Relaxed structures from a DFT study of CH3 adsorbed on Si-terminated CoSi2(111) precovered with 4.0 (Cp) per nm²

They can include metastable forms and reference structures, such as a clean host or a free molecule. Learned potentials proposed many of the starting structures, and made any amorphous part.

A slab (C31Co48H33Si96), relaxed in rev-vdW-DF2 with the first 72 atoms held:
208
Lattice="13.1029 0 0 -6.5515 11.3475 0 0 0 30" pbc="T T F"
Si 4.368 0 6
Si 10.919 0 6
Si 1.092 1.891 6
Si 7.643 1.891 6
Si -2.184 3.783 6
Si 4.368 3.783 6
Si 1.092 5.674 6
Si 7.643 5.674 6
Si -2.184 7.565 6
Si 4.368 7.565 6
Si -5.46 9.456 6
Si 1.092 9.456 6
Co 2.184 0 6.772
Co 8.735 0 6.772
Co -1.092 1.891 6.772
Co 5.46 1.891 6.772
Co 2.184 3.783 6.772
Co 8.735 3.783 6.772
Co -1.092 5.674 6.772
Co 5.459 5.674 6.772
Co -4.368 7.565 6.772
Co 2.184 7.565 6.772
Co -1.092 9.456 6.772
Co 5.459 9.456 6.772
Si 0 0 7.544
Si 6.551 0 7.544
Si 3.276 1.891 7.544
Si 9.827 1.891 7.544
Si 0 3.783 7.544
Si 6.551 3.783 7.544
Si -3.276 5.674 7.544
Si 3.276 5.674 7.544
Si 0 7.565 7.544
Si 6.551 7.565 7.544
Si -3.276 9.456 7.544
Si 3.276 9.456 7.544
Si 2.184 0 9.088
Si 8.735 0 9.088
Si -1.092 1.891 9.088
Si 5.46 1.891 9.088
Si 2.184 3.783 9.088
Si 8.735 3.783 9.088
Si -1.092 5.674 9.088
Si 5.459 5.674 9.088
Si -4.368 7.565 9.088
Si 2.184 7.565 9.088
Si -1.092 9.456 9.088
Si 5.459 9.456 9.088
Co 0 0 9.861
Co 6.551 0 9.861
Co 3.276 1.891 9.861
Co 9.827 1.891 9.861
Co 0 3.783 9.861
Co 6.551 3.783 9.861
Co -3.276 5.674 9.861
Co 3.276 5.674 9.861
Co 0 7.565 9.861
Co 6.551 7.565 9.861
Co -3.276 9.456 9.861
Co 3.276 9.456 9.861
Si 4.368 0 10.633
Si 10.919 0 10.633
Si 1.092 1.891 10.633
Si 7.643 1.891 10.633
Si -2.184 3.783 10.633
Si 4.368 3.783 10.633
Si 1.092 5.674 10.633
Si 7.643 5.674 10.633
Si -2.184 7.565 10.633
Si 4.368 7.565 10.633
Si -5.46 9.456 10.633
Si 1.092 9.456 10.633
Si 0.016 0.001 12.172
Si 6.556 0.014 12.171
Si 3.279 1.888 12.178
Si 9.813 1.915 12.173
Si 0 3.801 12.178
Si 6.532 3.764 12.173
Si 3.255 5.664 12.178
Si 9.822 5.677 12.168
Si 0.007 7.557 12.172
Si 6.555 7.56 12.168
Si -3.267 9.439 12.178
Si 3.286 9.463 12.176
Co 10.926 0.017 12.929
Co 1.095 1.918 12.944
Co -2.182 3.809 12.936
Co 7.644 5.655 12.939
Co 4.367 7.563 12.937
Co 1.097 9.459 12.917
Co -2.177 11.346 12.947
Co 7.637 1.897 12.995
Co 4.351 3.771 12.967
Co 1.072 5.674 13.002
Co -2.165 7.537 12.976
Co 7.644 9.451 12.979
Si 5.449 5.662 13.641
Si -4.364 11.345 13.65
Si 8.745 0.011 13.657
Si -1.089 1.898 13.676
Si 5.451 1.882 13.742
Si 2.185 3.801 13.748
Si 8.712 3.781 13.726
Si 2.191 7.581 13.69
Si 8.735 7.551 13.653
Si -1.08 9.455 13.662
Si 5.462 9.459 13.66
Si -1.084 5.687 13.79
Si 11.018 0.051 15.243
Si 1.134 1.83 15.225
Si 10.868 3.791 15.166
Si 1.101 9.49 15.221
Si 7.591 1.917 15.342
Si 4.375 3.697 15.294
Si 7.569 5.696 15.254
Si 1.121 5.803 15.313
Si 4.404 7.549 15.265
Si -2.169 7.605 15.301
Si -2.167 11.293 15.287
Si -5.45 9.44 15.4
Co 8.809 0.023 15.918
Co 5.431 5.61 15.9
Co 8.725 7.53 15.912
Co -1.062 9.464 15.93
Co 5.457 9.459 15.924
Co -4.339 11.328 15.916
Co -1.056 1.939 15.998
Co 2.22 7.673 16.003
Co 5.395 1.808 16.119
Co 2.143 3.827 16.075
Co 8.731 3.828 16.055
Si -0.023 3.788 16.342
Co -1.092 5.708 16.257
Si 9.77 5.705 16.524
Si 3.315 9.514 16.577
Si 3.208 1.852 16.661
Si 9.81 1.864 16.661
Si 3.299 5.737 16.685
Si 0.12 11.295 16.739
Si 0.017 0.02 16.777
Si 6.534 3.785 16.765
Si 6.477 7.533 16.809
Si 0.02 7.672 16.816
Si -3.245 9.424 16.815
C -1.139 2.998 17.934
H 2.029 3.881 17.866
C -0.802 4.514 18.028
C 2.59 2.904 18.134
C 9.853 4.335 18.064
C -2.037 5.291 18.101
C 2.426 7.966 18.062
C 5.535 1.649 18.185
C 10.437 2.907 18.164
C 3.03 6.592 18.44
C 6.498 0.523 18.576
H -0.548 2.416 18.649
C 6.206 2.965 18.57
C 0.965 7.942 18.552
H 2.985 8.751 18.631
H 4.563 1.524 18.676
H 1.843 2.358 18.728
H 0.021 4.821 18.678
H 6.599 10.067 18.724
C 6.369 11.147 18.745
H 3.412 3.269 18.766
H 7.527 5.424 18.808
H -2.065 6.136 18.792
H 4.05 6.674 18.837
C 6.582 7.482 18.805
C -3.488 9.361 18.805
H -4.546 9.672 18.8
H 4.091 11.022 18.796
H 9.137 4.57 18.854
H 7.499 8.094 18.877
H 0.59 8.897 18.952
H 5.558 3.692 19.085
H 10.225 2.475 19.153
H -3.789 7.137 19.155
H -0.497 11.048 19.151
C 11.553 0.018 19.287
C 7.613 1.21 19.259
C 7.42 2.55 19.31
C 6.867 6.119 19.317
C 2.065 6.053 19.426
C -3.27 8.044 19.45
H 3.919 0.008 19.465
C 0.942 6.807 19.504
C -2.664 10.281 19.617
H 1.782 0.449 19.705
C 0.697 0.472 19.737
H 8.46 0.681 19.701
H 8.082 3.246 19.825
C 5.606 8.021 19.799
H 5.177 9.019 19.781
H 2.249 5.149 20.01
H 0.09 6.598 20.154
C 11.639 0.716 20.455
C 6.168 5.901 20.467
C -2.383 8.182 20.474
C -2.003 9.577 20.579
C -0.069 0.997 20.737
C 5.406 7.094 20.777
H 10.802 1.023 21.084
H 6.182 4.989 21.066
H -2.037 7.387 21.136
H -1.316 9.988 21.32
H 0.301 1.524 21.616
H 4.761 7.219 21.647

A slab (C31Co48H33Si96), relaxed in rev-vdW-DF2 with the first 72 atoms held:
208
Lattice="13.1029 0 0 -6.5515 11.3475 0 0 0 30" pbc="T T F"
Si 4.368 0 6
Si 10.919 0 6
Si 1.092 1.891 6
Si 7.643 1.891 6
Si -2.184 3.783 6
Si 4.368 3.783 6
Si 1.092 5.674 6
Si 7.643 5.674 6
Si -2.184 7.565 6
Si 4.368 7.565 6
Si -5.46 9.456 6
Si 1.092 9.456 6
Co 2.184 0 6.772
Co 8.735 0 6.772
Co -1.092 1.891 6.772
Co 5.46 1.891 6.772
Co 2.184 3.783 6.772
Co 8.735 3.783 6.772
Co -1.092 5.674 6.772
Co 5.459 5.674 6.772
Co -4.368 7.565 6.772
Co 2.184 7.565 6.772
Co -1.092 9.456 6.772
Co 5.459 9.456 6.772
Si 0 0 7.544
Si 6.551 0 7.544
Si 3.276 1.891 7.544
Si 9.827 1.891 7.544
Si 0 3.783 7.544
Si 6.551 3.783 7.544
Si -3.276 5.674 7.544
Si 3.276 5.674 7.544
Si 0 7.565 7.544
Si 6.551 7.565 7.544
Si -3.276 9.456 7.544
Si 3.276 9.456 7.544
Si 2.184 0 9.088
Si 8.735 0 9.088
Si -1.092 1.891 9.088
Si 5.46 1.891 9.088
Si 2.184 3.783 9.088
Si 8.735 3.783 9.088
Si -1.092 5.674 9.088
Si 5.459 5.674 9.088
Si -4.368 7.565 9.088
Si 2.184 7.565 9.088
Si -1.092 9.456 9.088
Si 5.459 9.456 9.088
Co 0 0 9.861
Co 6.551 0 9.861
Co 3.276 1.891 9.861
Co 9.827 1.891 9.861
Co 0 3.783 9.861
Co 6.551 3.783 9.861
Co -3.276 5.674 9.861
Co 3.276 5.674 9.861
Co 0 7.565 9.861
Co 6.551 7.565 9.861
Co -3.276 9.456 9.861
Co 3.276 9.456 9.861
Si 4.368 0 10.633
Si 10.919 0 10.633
Si 1.092 1.891 10.633
Si 7.643 1.891 10.633
Si -2.184 3.783 10.633
Si 4.368 3.783 10.633
Si 1.092 5.674 10.633
Si 7.643 5.674 10.633
Si -2.184 7.565 10.633
Si 4.368 7.565 10.633
Si -5.46 9.456 10.633
Si 1.092 9.456 10.633
Si 6.545 0.019 12.171
Si 3.299 1.897 12.164
Si 9.826 1.875 12.178
Si 0.005 3.792 12.178
Si 6.562 3.771 12.178
Si -3.27 5.665 12.169
Si 3.278 5.694 12.169
Si -0.024 7.562 12.168
Si 6.549 7.557 12.168
Si -3.292 9.444 12.171
Si 3.269 9.458 12.176
Si 6.557 11.326 12.162
Co 1.111 1.874 12.904
Co -2.178 3.776 12.948
Co 7.652 5.671 12.945
Co 7.625 9.438 12.948
Co 1.084 9.465 12.921
Co 4.36 0.003 12.958
Co 7.65 1.886 13.028
Co 4.372 3.791 12.981
Co 1.086 5.691 12.965
Co -2.203 7.55 12.971
Co 4.37 7.594 12.976
Co 4.39 11.315 12.973
Si -1.077 1.887 13.605
Si 2.184 3.789 13.612
Si 5.473 5.683 13.634
Si -1.105 9.447 13.6
Si 5.452 1.892 13.68
Si 8.751 3.784 13.684
Si -1.105 5.67 13.729
Si 8.738 7.543 13.734
Si 2.169 7.582 13.664
Si -4.361 11.336 13.684
Si 2.19 11.333 13.666
Si 5.462 9.446 13.786
Si 1.18 1.921 15.175
Si -5.448 9.437 15.184
Si 1.034 9.516 15.239
Si 4.309 0.053 15.317
Si 10.914 3.78 15.297
Si 7.644 5.59 15.265
Si 1.062 5.74 15.306
Si -2.236 7.485 15.322
Si 4.298 7.589 15.286
Si 4.346 11.334 15.274
Si 4.388 3.789 15.385
Si 7.645 1.896 15.455
Co -1.163 9.468 15.837
Co 8.747 0.003 15.938
Co -1.029 1.871 15.856
Co 5.465 1.892 15.937
Co 2.19 3.835 15.859
Co 5.433 5.709 15.886
Co 2.121 7.632 15.94
Co 8.772 3.765 15.961
Co -4.422 11.343 15.998
Co -1.091 5.629 16.096
Co 8.664 7.535 16.077
Co 5.462 9.454 16.276
Si 0.011 0.055 16.47
Si 0.055 3.738 16.465
Si 6.528 7.497 16.478
Si -3.244 9.44 16.65
Si 3.2 9.471 16.622
Si 3.254 1.927 16.711
Si -0.056 7.671 16.688
Si -0.055 11.282 16.734
Si 9.941 1.847 16.805
Si 6.58 3.833 16.814
Si 9.779 5.642 16.815
Si 3.21 5.722 16.767
C 7.845 8.262 18
C -5.372 10.756 18.023
C 6.362 8.713 18.086
C 6.296 10.18 18.077
C -1.008 5.725 18.184
C -4.415 9.55 18.182
C -0.508 7.132 18.496
H 7.667 0.699 18.564
C 3.011 1.945 18.599
H -0.355 4.972 18.647
C -2.464 5.661 18.63
C 3.186 5.699 18.741
H 8.049 7.474 18.724
C 0.312 11.293 18.663
H 1.318 0.196 18.765
C 10.27 1.859 18.785
H 1.942 2.114 18.796
C 6.425 3.981 18.809
H 5.743 8.221 18.841
H 5.585 10.663 18.754
H -1.072 3.306 18.874
H 5.412 3.549 18.904
H 4.108 5.107 18.894
H 5.883 6.185 18.892
H 1.603 9.414 18.883
H 3.312 0.984 19.04
H 9.473 2.593 19.029
H 3.574 2.752 19.089
H 10.312 4.749 19.148
H 0.422 7.172 19.079
H 4.006 7.81 19.077
C 11.591 2.383 19.23
C -1.652 7.793 19.159
H -3.923 9.58 19.172
H 1.715 4.052 19.33
C 6.494 5.385 19.294
C -2.692 6.943 19.315
C 0.836 10.06 19.311
C 3.338 7.023 19.411
H 5.281 1.354 19.483
C 2.098 5.047 19.528
H -1.628 8.82 19.51
C 5.829 0.43 19.612
C 10.109 0.628 19.605
H 2.695 11.318 19.594
H 7.536 2.204 19.711
C 7.393 3.276 19.688
H -3.605 7.183 19.853
C 12.116 1.57 20.189
C 7.408 5.479 20.298
C 11.188 0.482 20.428
C 7.971 4.167 20.543
C 2.492 7.097 20.473
C 0.207 9.887 20.505
C 1.728 5.863 20.552
H -0.041 1.723 20.711
C -0.769 10.948 20.69
H 7.652 6.381 20.86
H 2.396 7.944 21.151
H 0.37 9.067 21.203
H 4.773 11.032 21.159
H 8.712 3.929 21.306
H 0.969 5.641 21.303
H -1.409 11.068 21.564

A slab (C31Co48H33Si96), relaxed in rev-vdW-DF2 with the first 72 atoms held:
208
Lattice="13.1029 0 0 -6.5515 11.3475 0 0 0 30" pbc="T T F"
Si 4.368 0 6
Si 10.919 0 6
Si 1.092 1.891 6
Si 7.643 1.891 6
Si -2.184 3.783 6
Si 4.368 3.783 6
Si 1.092 5.674 6
Si 7.643 5.674 6
Si -2.184 7.565 6
Si 4.368 7.565 6
Si -5.46 9.456 6
Si 1.092 9.456 6
Co 2.184 0 6.772
Co 8.735 0 6.772
Co -1.092 1.891 6.772
Co 5.46 1.891 6.772
Co 2.184 3.783 6.772
Co 8.735 3.783 6.772
Co -1.092 5.674 6.772
Co 5.459 5.674 6.772
Co -4.368 7.565 6.772
Co 2.184 7.565 6.772
Co -1.092 9.456 6.772
Co 5.459 9.456 6.772
Si 0 0 7.544
Si 6.551 0 7.544
Si 3.276 1.891 7.544
Si 9.827 1.891 7.544
Si 0 3.783 7.544
Si 6.551 3.783 7.544
Si -3.276 5.674 7.544
Si 3.276 5.674 7.544
Si 0 7.565 7.544
Si 6.551 7.565 7.544
Si -3.276 9.456 7.544
Si 3.276 9.456 7.544
Si 2.184 0 9.088
Si 8.735 0 9.088
Si -1.092 1.891 9.088
Si 5.46 1.891 9.088
Si 2.184 3.783 9.088
Si 8.735 3.783 9.088
Si -1.092 5.674 9.088
Si 5.459 5.674 9.088
Si -4.368 7.565 9.088
Si 2.184 7.565 9.088
Si -1.092 9.456 9.088
Si 5.459 9.456 9.088
Co 0 0 9.861
Co 6.551 0 9.861
Co 3.276 1.891 9.861
Co 9.827 1.891 9.861
Co 0 3.783 9.861
Co 6.551 3.783 9.861
Co -3.276 5.674 9.861
Co 3.276 5.674 9.861
Co 0 7.565 9.861
Co 6.551 7.565 9.861
Co -3.276 9.456 9.861
Co 3.276 9.456 9.861
Si 4.368 0 10.633
Si 10.919 0 10.633
Si 1.092 1.891 10.633
Si 7.643 1.891 10.633
Si -2.184 3.783 10.633
Si 4.368 3.783 10.633
Si 1.092 5.674 10.633
Si 7.643 5.674 10.633
Si -2.184 7.565 10.633
Si 4.368 7.565 10.633
Si -5.46 9.456 10.633
Si 1.092 9.456 10.633
Si 6.558 0.01 12.171
Si 3.28 1.885 12.178
Si 9.815 1.912 12.173
Si 0.001 3.798 12.178
Si 6.533 3.761 12.172
Si 3.256 5.66 12.178
Si 9.824 5.674 12.168
Si 0.008 7.553 12.172
Si 6.557 7.556 12.168
Si -3.266 9.435 12.178
Si 3.287 9.459 12.176
Si -6.535 11.346 12.172
Co 10.927 0.013 12.928
Co 1.097 1.915 12.944
Co -2.181 3.805 12.936
Co 7.646 5.652 12.94
Co 4.368 7.56 12.937
Co 1.098 9.455 12.917
Co -2.176 11.342 12.947
Co 7.638 1.893 12.994
Co 4.353 3.767 12.967
Co 1.074 5.669 13.003
Co -2.164 7.532 12.977
Co 7.645 9.447 12.978
Si 5.45 5.659 13.641
Si -4.363 11.341 13.649
Si 8.745 0.007 13.657
Si -1.087 1.893 13.676
Si 5.452 1.877 13.742
Si 2.187 3.797 13.748
Si 8.714 3.776 13.725
Si 8.736 7.548 13.654
Si 2.192 7.577 13.69
Si -1.079 9.451 13.662
Si 5.463 9.455 13.659
Si -1.083 5.682 13.791
Si 11.022 0.042 15.242
Si 1.137 1.822 15.224
Si 10.871 3.783 15.167
Si 1.104 9.481 15.221
Si 7.594 1.908 15.34
Si 4.378 3.688 15.294
Si 7.572 5.688 15.255
Si 1.125 5.795 15.313
Si 4.407 7.54 15.264
Si -2.166 7.596 15.303
Si -2.164 11.284 15.287
Si 7.656 9.43 15.399
Co 8.812 0.014 15.917
Co 5.434 5.601 15.899
Co 8.729 7.52 15.913
Co 5.461 9.449 15.922
Co -1.059 9.454 15.93
Co -4.336 11.318 15.914
Co -1.051 1.93 15.999
Co 2.224 7.665 16.004
Co 5.398 1.798 16.118
Co 2.147 3.818 16.076
Co 8.733 3.818 16.052
Si -0.018 3.779 16.341
Co -1.088 5.698 16.258
Si 9.773 5.694 16.527
Si 3.319 9.505 16.574
Si 3.211 1.842 16.66
Si 9.814 1.856 16.66
Si 3.302 5.729 16.686
Si 0.123 11.285 16.737
Si 0.021 0.01 16.776
Si 6.536 3.775 16.763
Si 6.481 7.524 16.809
Si 0.023 7.662 16.817
Si -3.242 9.415 16.815
C -1.135 2.986 17.934
H 2.033 3.869 17.868
C -0.795 4.503 18.028
C 2.594 2.891 18.135
C 9.861 4.328 18.069
C -2.028 5.281 18.103
C 2.431 7.955 18.063
C 5.539 1.635 18.183
C 10.441 2.898 18.164
C 3.036 6.581 18.442
C 6.502 0.509 18.575
H -0.544 2.404 18.649
C 6.21 2.952 18.567
C 0.97 7.93 18.553
H 2.989 8.741 18.63
H 4.567 1.51 18.673
H 1.848 2.344 18.729
H 0.03 4.808 18.677
H 6.601 10.05 18.719
C 6.369 11.129 18.743
H 3.417 3.256 18.767
H 7.534 5.407 18.791
H -2.054 6.127 18.794
H 4.056 6.664 18.839
C 6.591 7.466 18.805
C -3.485 9.349 18.805
H -4.543 9.658 18.801
H 4.091 11.001 18.787
H 9.146 4.563 18.86
H 7.508 8.077 18.875
H 0.595 8.885 18.954
H 5.563 3.678 19.083
H -0.493 11.034 19.149
H 10.23 2.465 19.153
H -3.78 7.124 19.154
C 7.617 1.197 19.256
C 7.425 2.536 19.305
C 6.879 6.1 19.308
C 5 11.344 19.282
C 2.071 6.042 19.427
C -3.262 8.032 19.448
C 0.947 6.794 19.505
H -2.632 11.345 19.463
C -2.662 10.271 19.616
H 1.779 0.433 19.711
C 0.694 0.455 19.74
H 8.465 0.668 19.697
H 8.088 3.233 19.818
C 5.62 8 19.806
H 5.192 8.999 19.795
H 2.256 5.138 20.012
H 0.096 6.585 20.154
C 11.632 0.694 20.451
C 6.187 5.876 20.461
C -2.372 8.171 20.47
C -1.996 9.568 20.576
C -0.077 0.976 20.738
C 5.426 7.068 20.781
H 10.793 0.998 21.077
H 6.204 4.963 21.056
H -2.023 7.376 21.13
H -1.308 9.979 21.315
H 0.289 1.503 21.619
H 4.787 7.19 21.656

A slab (C31Co48H33Si96), relaxed in rev-vdW-DF2 with the first 72 atoms held:
208
Lattice="13.1029 0 0 -6.5515 11.3475 0 0 0 30" pbc="T T F"
Si 4.368 0 6
Si 10.919 0 6
Si 1.092 1.891 6
Si 7.643 1.891 6
Si -2.184 3.783 6
Si 4.368 3.783 6
Si 1.092 5.674 6
Si 7.643 5.674 6
Si -2.184 7.565 6
Si 4.368 7.565 6
Si -5.46 9.456 6
Si 1.092 9.456 6
Co 2.184 0 6.772
Co 8.735 0 6.772
Co -1.092 1.891 6.772
Co 5.46 1.891 6.772
Co 2.184 3.783 6.772
Co 8.735 3.783 6.772
Co -1.092 5.674 6.772
Co 5.459 5.674 6.772
Co -4.368 7.565 6.772
Co 2.184 7.565 6.772
Co -1.092 9.456 6.772
Co 5.459 9.456 6.772
Si 0 0 7.544
Si 6.551 0 7.544
Si 3.276 1.891 7.544
Si 9.827 1.891 7.544
Si 0 3.783 7.544
Si 6.551 3.783 7.544
Si -3.276 5.674 7.544
Si 3.276 5.674 7.544
Si 0 7.565 7.544
Si 6.551 7.565 7.544
Si -3.276 9.456 7.544
Si 3.276 9.456 7.544
Si 2.184 0 9.088
Si 8.735 0 9.088
Si -1.092 1.891 9.088
Si 5.46 1.891 9.088
Si 2.184 3.783 9.088
Si 8.735 3.783 9.088
Si -1.092 5.674 9.088
Si 5.459 5.674 9.088
Si -4.368 7.565 9.088
Si 2.184 7.565 9.088
Si -1.092 9.456 9.088
Si 5.459 9.456 9.088
Co 0 0 9.861
Co 6.551 0 9.861
Co 3.276 1.891 9.861
Co 9.827 1.891 9.861
Co 0 3.783 9.861
Co 6.551 3.783 9.861
Co -3.276 5.674 9.861
Co 3.276 5.674 9.861
Co 0 7.565 9.861
Co 6.551 7.565 9.861
Co -3.276 9.456 9.861
Co 3.276 9.456 9.861
Si 4.368 0 10.633
Si 10.919 0 10.633
Si 1.092 1.891 10.633
Si 7.643 1.891 10.633
Si -2.184 3.783 10.633
Si 4.368 3.783 10.633
Si 1.092 5.674 10.633
Si 7.643 5.674 10.633
Si -2.184 7.565 10.633
Si 4.368 7.565 10.633
Si -5.46 9.456 10.633
Si 1.092 9.456 10.633
Si 6.542 0.023 12.177
Si 3.262 1.9 12.168
Si 9.804 1.903 12.158
Si -0.001 3.79 12.175
Si 6.56 3.784 12.164
Si -3.257 5.687 12.17
Si 3.274 5.676 12.175
Si 0.038 7.577 12.176
Si 6.568 7.567 12.17
Si 3.269 9.427 12.165
Si -3.265 9.48 12.173
Si 6.525 11.343 12.177
Co 4.371 3.771 12.94
Co -2.155 7.576 12.908
Co 4.302 11.339 12.932
Co 4.346 0.033 12.972
Co 1.087 1.868 12.966
Co 7.644 1.91 12.957
Co 10.891 3.791 12.962
Co 1.099 5.673 12.999
Co 7.674 5.667 12.959
Co 4.377 7.562 12.984
Co -5.444 9.481 12.957
Co 1.111 9.488 12.975
Si 11.991 1.883 13.574
Si 5.472 5.659 13.616
Si -4.342 7.58 13.633
Si -1.087 9.482 13.632
Si 5.464 9.464 13.631
Si 5.444 1.908 13.734
Si 2.18 3.768 13.657
Si -1.079 5.685 13.686
Si 2.186 7.574 13.698
Si 2.177 0.014 13.782
Si 8.708 0.013 13.765
Si 8.731 3.798 13.771
Si 7.649 1.922 15.187
Si -2.113 7.559 15.204
Si 4.291 11.268 15.208
Si 4.298 0.087 15.28
Si 1.123 1.913 15.31
Si 4.335 3.83 15.256
Si -2.176 3.851 15.254
Si 7.703 5.714 15.275
Si -5.417 9.467 15.273
Si 1.124 9.479 15.314
Si 1.101 5.706 15.424
Si 4.354 7.598 15.375
Co 11.982 1.877 15.809
Co 2.185 3.791 15.915
Co 5.501 5.726 15.863
Co -4.301 7.597 15.9
Co -1.108 9.509 15.882
Co 5.497 9.462 15.886
Co -1.093 5.675 15.974
Co 2.175 7.61 15.961
Co 5.521 1.943 16.095
Co 2.171 0.029 16.244
Co 8.704 0.074 16.228
Co 8.73 3.781 16.256
Si 13.014 0.018 16.446
Si 9.917 1.915 16.43
Si 6.488 3.897 16.519
Si -0.086 11.326 16.544
Si -3.216 9.427 16.596
Si -3.235 5.759 16.652
Si 3.315 2.007 16.795
Si -0.061 3.741 16.796
Si 3.331 5.713 16.777
Si -0.065 7.641 16.755
Si 6.619 7.614 16.759
Si 3.324 9.457 16.809
C 6.625 1.899 17.942
C 7.566 0.666 18.071
C 8.977 1.168 18.071
C 8.956 2.707 18.073
C 7.53 3.147 18.064
C 1.943 0.479 18.216
C -3.955 10.504 18.287
H 0.922 0.573 18.609
H -4.606 9.663 18.561
H 11.854 1.345 18.682
C 2.949 1.49 18.715
H 5.867 1.896 18.725
H 0.975 2.815 18.702
H 4.634 3.507 18.668
H 2.278 4.762 18.692
C 3.241 5.302 18.729
H 7.793 5.516 18.713
H 0.587 6.6 18.725
C -0.073 7.486 18.701
C 6.615 7.457 18.726
C 3.774 9.654 18.662
H 4.598 10.38 18.708
H 9.675 0.725 18.783
H 9.65 3.176 18.775
C -0.029 3.264 18.769
H 5.59 7.056 18.841
H 7.286 3.801 18.914
H 0.797 11.32 18.901
H 4.123 8.702 19.082
C -2.72 10.709 19.065
C -1.032 2.263 19.222
C 4.349 4.42 19.181
H -2.034 6.424 19.166
C 7.627 6.473 19.189
H 1.472 9.071 19.174
C 3.997 0.677 19.344
H 2.599 2.354 19.292
H 2.957 10.027 19.295
C -1.332 7.207 19.441
H -2.059 9.899 19.354
C 0.539 8.607 19.459
C 6.827 8.615 19.637
H 6.243 9.531 19.623
C 3.225 6.387 19.743
C -0.07 4.292 19.84
H 2.503 7.198 19.767
H 0.599 5.142 19.92
H 4.796 1.085 19.963
C 8.327 6.987 20.237
C 4.914 4.942 20.306
C 11.493 2.691 20.381
C -1.402 8.029 20.524
C 7.818 8.315 20.525
C -0.239 8.906 20.533
C 4.209 6.161 20.659
C -1.013 3.954 20.763
H 9.137 6.49 20.769
H 10.721 2.164 20.944
H 5.76 4.531 20.857
H -2.2 8.052 21.265
H -4.918 8.973 21.313
H -0.043 9.678 21.277
H 4.444 6.792 21.517
H -1.258 4.525 21.658
